Calculated properties

TiTa5W6 (Immm) / TM / calculated band gap: 0.0 eV
CrMo2CN2 (P-6m2), (11-20) surface, 8.5 Å film / hybrid DFT (HSE06) / calculated band gap: 0.0 eV
monoclinic Sr3Au2Sn2Pb2 (Cm, no. 8) / hybrid DFT (HSE06) / calculated band gap: 0.0 eV
monoclinic Mg4PdBi(001) surface (C2/c, no. 15), 5.3 Å slab / DFT-PBEsol / calculated band gap: 0.0 eV